Simulation summary

crystal  system  theory  shortest chlorine-rhodium distance [Å]  QTAIM (Bader) atomic charge of the Cl solute [e]  change in grain boundary normal expansion with respect to the clean boundary [Å]
Cl solute at the Σ9 (114)[11̄0] STGB in fcc Rh  substitutional (Rh replaced), solute loading 0.82 atoms per nm²  DFT (r2SCAN)  2.36  -0.40  0.05